Calculated properties

At the hybrid DFT (HSE06) level, Sc3Ag2Zn3 in P-62m shows a density of states within about 0.2 eV of the Fermi level of 0.655 states/eV per atom. At the DFT (PBEsol) level, BaPt₂As in I-42d (at p = 1.5 GPa) shows a density of states within about 0.2 eV of the Fermi level of 0.318 states/eV per atom. According to DFT (r2SCAN), NbRuAl in Cmcm (cell parameters taken from ZrRuAl) has a density of states within about 0.2 eV of the Fermi level of 0.528 states/eV per atom, a Drude plasma energy (mean over directions) of 3.984 eV and a resistivity times mean free path, ρλ (mean over directions) of 15.00 10⁻¹⁶ Ω m². According to DFT-LDA, ScNi₄Pb in Cmmm has a density of states within about 0.2 eV of the Fermi level of 0.895 states/eV per atom. According to DFT (PBEsol), Sn₅Ge₂Si₃ in R3m has a density of states within about 0.2 eV of the Fermi level of 0.190 states/eV per atom. At the DFT-LDA level, Mg₅In in R32 shows a density of states within about 0.2 eV of the Fermi level of 0.420 states/eV per atom. According to DFT (r2SCAN), MgHfPd₂ in Fm-3m (biaxially strained by +3% in the (111) plane) has a density of states within about 0.2 eV of the Fermi level of 0.538 states/eV per atom, a mean Fermi velocity of 6.401 10⁵ m/s, an energy relative to the unstrained cell of 19.45 meV/atom and a mean in-plane stress, positive in tension of 5.973 GPa. At the r²SCAN+rVV10 level, Rh₂CuAl in P4/mmm (cell parameters taken from Ni₂CuAl) shows a density of states within about 0.2 eV of the Fermi level of 0.923 states/eV per atom, a mean Fermi velocity of 3.611 10⁵ m/s, a Drude plasma energy (mean over directions) of 6.237 eV, a Drude plasma energy (in the basal plane) of 6.217 eV, a Drude plasma energy (along c) of 6.278 eV and a resistivity times mean free path, ρλ (mean over directions) of 5.966 10⁻¹⁶ Ω m².